Calculated properties

Within harmonic transition-state theory on RPBE//rev-vdW-DF2, the reaction RhCl* → Rh* + Cl* on Rh(100) is found to have a log10 k_f(200 °C) in s⁻¹ of 8.0, a log10 k_f(300 °C) in s⁻¹ of 8.7, a log10 k_f(400 °C) in s⁻¹ of 9.3 and a log10 k_b (s⁻¹ per site, unit coverages) at 300 °C of 10.1. the reaction Mo(PhEt)2* → Mo(cyclo[C(CHCH3)CHCHCHCHCH])(PhEt)* + H* on Mo(110) precovered with 4.6 H per nm² (1.75 nm² cell, PhEt: ethylbenzene) was studied in harmonic transition-state theory on optB88-vdW//rev-vdW-DF2 (remark: the same calculation in rev-vdW-DF2 missed its lab check on clean surfaces' barriers; may be too fast, as any rise to the separated fragments isn't counted), where its log10 k_f(200 °C) in s⁻¹ equals 9.7, its log10 k_f(300 °C) in s⁻¹ equals 10.4 and its log10 k_f(400 °C) in s⁻¹ equals 10.8. the reaction AlH3(N(CH3)3)* → AlH2(N(CH3)3)* + H* on Ir(111) precovered with 6.8 Cl per nm² (1.03 nm² cell) was studied in harmonic transition-state theory on rev-vdW-DF2 (remark: this method missed its lab check on clean surfaces' barriers; an adsorbed state may be short-lived; it may split as it lands; the saddle has no imaginary mode on a rigid slab; may be too fast, as any rise to the separated fragments isn't counted), where its log10 k_f(200 °C) in s⁻¹ equals 10.4, its log10 k_f(300 °C) in s⁻¹ equals 10.7 and its log10 k_f(400 °C) in s⁻¹ equals 11.0. the reaction RuHF4* + H* → RuF4* + H2* on Ru(0001) was studied in harmonic transition-state theory on r2SCAN+rVV10//rev-vdW-DF2 (remark: the same calculation in rev-vdW-DF2 missed its lab check on barriers; the saddle has no imaginary mode on a rigid slab), where its base-10 logarithm of the per-site forward rate constant in s⁻¹ at 200 °C and unit coverages equals 2.5, its base-10 logarithm of the per-site forward rate constant in s⁻¹ at 300 °C and unit coverages equals 4.5, its base-10 logarithm of the per-site forward rate constant in s⁻¹ at 400 °C and unit coverages equals 5.9 and its log10 k_b (s⁻¹ per site, unit coverages) at 300 °C equals 6.1. N(CH3)2 elimination from Al(N(CH3)2)3* to Al(N(CH3)2)2* + N(CH3)2* on Al-terminated RuAl(100) with an Ru precoverage of 22.3 per nm² (1.61 nm² cell) was studied in harmonic transition-state theory on optB88-vdW//rev-vdW-DF2 (remark: the same calculation in rev-vdW-DF2 missed its lab check on clean surfaces' barriers; the program warned about an electronic state; the search may have missed a lower arrangement of the layer; may be too fast, as any rise to the separated fragments isn't counted), where its log10 k_f(200 °C) in s⁻¹ equals 5.5, its log10 k_f(300 °C) in s⁻¹ equals 6.9, its log10 k_f(400 °C) in s⁻¹ equals 7.8 and its log10 γ at 300 °C, γ = reaction probability per gas-surface collision equals 0.0.